{"formula": "Ir4As4TeSe3", "sg": "R3", "xc": "PBEsol", "hole conductivity effective mass (directional harmonic mean) [m₀]": 0.453, "Hill-averaged shear modulus GH [GPa]": 101.9, "E_VRH [GPa]": 254.6, "highest zone-center phonon frequency of the computed cell [cm⁻¹]": 274.6, "mixing energy relative to IrAsTe and IrAsSe in the P213 structure [meV atom⁻¹]": 20.52, "ν_VRH": 0.249}
{"formula": "CaTe3", "sg": "Aea2", "xc": "mTASK", "hole conductivity effective mass (directional harmonic mean) [m₀]": 0.838}
{"formula": "CsInCdBr6", "sg": "P312", "xc": "r2SCAN", "remark": "doubtful", "hole conductivity effective mass (directional harmonic mean) [m₀]": 2.326}
{"formula": "MgCd7SSe7", "sg": "P3m1", "xc": "LDA", "hole conductivity effective mass (directional harmonic mean) [m₀]": 0.228}
{"formula": "Mg4CdZnO6", "sg": "P-3m1", "xc": "HLE16", "remark": "doubtful", "hole conductivity effective mass (directional harmonic mean) [m₀]": 1.497}
{"formula": "In3Ga3S3TeSe2", "sg": "P31m", "xc": "rVV10", "remark": "doubtful: the gap is so narrow that the bands may be inverted", "hole conductivity effective mass (directional harmonic mean) [m₀]": 0.270}
{"formula": "LiScAlBiO6", "sg": "R3", "xc": "LDA", "hole conductivity effective mass (directional harmonic mean) [m₀]": 3.406}
{"formula": "BaLaAgS3", "sg": "Cmcm", "xc": "OFR2", "hole conductivity effective mass (directional harmonic mean) [m₀]": 0.659}
{"formula": "ScAsO4", "sg": "I41/a", "xc": "mBEEF", "hole conductivity effective mass (directional harmonic mean) [m₀]": 1.803}
{"formula": "scandium(III) selenide", "sg": "P2_1/m", "xc": "r2SCAN", "hole conductivity effective mass (directional harmonic mean) [m₀]": 0.510}
{"formula": "CaInGeH", "sg": "P3m1", "xc": "TASK", "hole conductivity effective mass (directional harmonic mean) [m₀]": 0.311}
{"formula": "AlIn2GaO4F4", "sg": "Cm", "xc": "PBEsol", "remark": "doubtful", "hole conductivity effective mass (directional harmonic mean) [m₀]": 5.427}
{"formula": "Sc2BiSb5S12", "sg": "P1", "xc": "r2SCAN", "remark": "doubtful", "hole conductivity effective mass (directional harmonic mean) [m₀]": 0.846}
{"formula": "Zr2TiS3H3Cl3", "sg": "Cm", "xc": "rVV10", "hole conductivity effective mass (directional harmonic mean) [m₀]": 1.034, "Hill-averaged shear modulus GH [GPa]": 25.39, "E_VRH [GPa]": 64.57, "ν_VRH": 0.271}
{"formula": "ordered Sc0.5In0.5N", "sg": "Pmmn", "xc": "PBEsol", "hole conductivity effective mass (directional harmonic mean) [m₀]": 0.573, "Hill-averaged shear modulus GH [GPa]": 114.2, "E_VRH [GPa]": 286.3, "ν_VRH": 0.254, "isotropic aggregate VP [km s⁻¹]": 7.267}
{"formula": "Be3Hg2ZnS6", "sg": "P3m1", "xc": "LDA", "remark": "doubtful: the gap is so narrow that the bands may be inverted", "hole conductivity effective mass (directional harmonic mean) [m₀]": 0.408}
{"formula": "RbKZnO2", "sg": "I4mm", "xc": "AK13", "remark": "doubtful", "hole conductivity effective mass (directional harmonic mean) [m₀]": 3.221}
{"formula": "Tl3NbO4", "sg": "Imm2", "xc": "optB88-vdW", "hole conductivity effective mass (directional harmonic mean) [m₀]": 1.006}
{"formula": "Rb2NaLi3H6", "sg": "C2", "xc": "PBEsol", "hole conductivity effective mass (directional harmonic mean) [m₀]": 0.582, "Hill-averaged shear modulus GH [GPa]": 11.05, "E_VRH [GPa]": 28.32, "highest zone-center phonon frequency of the computed cell [cm⁻¹]": 1102, "ν_VRH": 0.282, "isotropic aggregate VP [km s⁻¹]": 4.095}
{"formula": "PtSeBr2", "sg": "P2_1/m", "xc": "r2SCAN+rVV10", "hole conductivity effective mass (directional harmonic mean) [m₀]": 1.108}
{"formula": "Ag2ScF5", "sg": "Immm", "xc": "r2SCAN", "remark": "doubtful", "hole conductivity effective mass (directional harmonic mean) [m₀]": 2.971}
{"formula": "ZnCdGa4O8", "sg": "C2/m", "xc": "r2SCAN+D4", "remark": "doubtful", "hole conductivity effective mass (directional harmonic mean) [m₀]": 1.596}
{"formula": "Na3Cu2AuC6", "sg": "C2/m", "xc": "r2SCAN", "hole conductivity effective mass (directional harmonic mean) [m₀]": 1.383, "highest zone-center phonon frequency of the computed cell [cm⁻¹]": 2013}
{"formula": "Ca2SnPb3Te6", "sg": "C2", "xc": "PBEsol", "remark": "doubtful: it relaxed to a cell whose proportions differ from the given one's by over 8%", "hole conductivity effective mass (directional harmonic mean) [m₀]": 0.130, "Hill-averaged shear modulus GH [GPa]": 24.68, "E_VRH [GPa]": 62.29, "highest zone-center phonon frequency of the computed cell [cm⁻¹]": 170.9, "mixing energy relative to CaPb2Te3 and CaSn2Te3 in the Immm structure [meV atom⁻¹]": 0.863, "ν_VRH": 0.262}
{"formula": "AgCd2AlTe4", "sg": "I-42m", "xc": "r2SCAN+D3(BJ)-ATM", "hole conductivity effective mass (directional harmonic mean) [m₀]": 0.328}
{"formula": "LiYSSe", "sg": "R3m", "xc": "r2SCAN", "hole conductivity effective mass (directional harmonic mean) [m₀]": 0.847}
{"formula": "SrPH", "sg": "R3m", "xc": "WC", "hole conductivity effective mass (directional harmonic mean) [m₀]": 0.305}
{"formula": "K2CdSnS4", "sg": "I-42m", "xc": "PBEsol", "hole conductivity effective mass (directional harmonic mean) [m₀]": 1.080, "Hill-averaged shear modulus GH [GPa]": 14.17, "E_VRH [GPa]": 35.88, "elastic constant C11 [GPa]": 46.57, "elastic constant C12 [GPa]": 11.33}
{"formula": "BaSrAuAs", "sg": "F-43m", "xc": "EV93", "hole conductivity effective mass (directional harmonic mean) [m₀]": 0.240}
{"formula": "RbIF2", "sg": "P6_3/mmc", "xc": "PBEsol+D3(BJ)", "hole conductivity effective mass (directional harmonic mean) [m₀]": 1.360, "elastic constant C11 [GPa]": 27.89, "elastic constant C12 [GPa]": 16.18, "elastic constant C13 [GPa]": 18.81, "elastic constant C33 [GPa]": 30.98}
{"formula": "Pb2Sn2S3Te", "sg": "Cm", "xc": "r2SCAN+rVV10", "hole conductivity effective mass (directional harmonic mean) [m₀]": 0.105}
{"formula": "Mg4GeSe5", "sg": "I4/m", "xc": "r2SCAN", "hole conductivity effective mass (directional harmonic mean) [m₀]": 0.211}